When a Zn atom (bonded to 3 O at 1.85 to 2.01 Å) in a-InGaZnO₄ cooled at a rate of 270 × 10¹² K/s (defect-free, quenched sample 1) is calculated with HSE06 on r²SCAN geometries (remark: such values missed their lab check; a learned potential made the glass), the ⁶⁷Zn C_Q is 50.7 MHz.